Computed values

Compound; Space group; Case; Functional; Substitution energy E_sub [eV]
CrRh2Se4; P-1; Mn substituting for Rh, 1 in 8; PET-OMat-S (machine-learned potential); -0.3